According to PBEsol, Na2YBiO4 (space group P2/m, no. 10) has a bulk elastic modulus of 81 GPa.